| Crystal | Symmetry | System | Functional | Remark | Defect formation energy [eV] |
|---|---|---|---|---|---|
| MgO | - | neutral vacancy on the Mg sublattice, 32-atom cell, Mg-rich | PET-OMat-S (machine-learned potential) | - | 8.25 |
| HfTi3O8 | P-4m2 | neutral Hf-on-Ti antisite (site 1 of 2), 48-atom cell, from the pure elements | PBE | doubtful | -1.37 |
| tetragonal PtSi4 | #125 | neutral vacancy on the Pt sublattice, 40-atom cell, Si-rich | PBE | doubtful | 3.13 |
| Mg8SiGe3 | Pm-3m | neutral Si-on-Ge antisite, 24-atom cell, from the pure elements | PW91 | doubtful: it includes the strain energy of another functional's geometry | 0.36 |
| monoclinic Si4GeSn3 | #3 | neutral vacancy on the Si sublattice (site 2 of 3), 32-atom cell, from the pure elements | r²SCAN | - | 1.84 |
| tetragonal SiC | #119 | neutral vacancy on the Si sublattice, under +1% of biaxial strain in the (001) plane, 32-atom cell, Si-rich | SCAN | doubtful: it includes the strain energy of another functional's geometry | 7.67 |
| rhombohedral CaRuN2 | #160 | neutral vacancy on the N sublattice (4-fold site), 28-atom cell, from the pure elements | PBE | - | 0.56 |
| trigonal MgCdZnTe3 | #156 | neutral Cd self-interstitial, 24-atom cell, from the pure elements | PBE | - | 1.94 |
| monoclinic Nb6BC3 | #5 | neutral antisite B on the C sublattice (next to 1 C and 8 Nb), 30-atom cell, from the pure elements | PBEsol | - | -1.18 |
| ScZnInO4 | R3m | neutral Sc vacancy, 28-atom cell, from the pure elements | LDA | - | 12.79 |
| willemite-II Si3N4 | I-43d | neutral Si vacancy, 28-atom cell, Si-rich | MACE-MPA-0 (machine-learned potential) | - | 10.91 |
| trigonal Ge2SbGaTe5 | #156 | neutral vacancy on the Te sublattice (next to 3 Ga), 36-atom cell, from the pure elements | PET-MAD-S 1.6 (machine-learned potential) | doubtful: it includes the strain energy of another functional's geometry | 1.21 |
| α-GaF3 | - | neutral vacancy on the F sublattice, 32-atom cell, F-rich | PBE | doubtful: it includes the strain energy of another functional's geometry | 5.18 |
| cubic Y3AlN4 | #215 | neutral interstitial F, 32-atom cell, from the pure elements | SevenNet-l3i5 (machine-learned potential) | - | -4.74 |
| orthorhombic GeSi3O8 | #65 | neutral interstitial Li, 24-atom cell, from the pure elements | MACE-MPA-0 (machine-learned potential) | - | 0.64 |
| HfTaS2Te2 | - | neutral Te vacancy in a sheet, 36-atom cell, from the pure elements | PBEsol | - | 1.99 |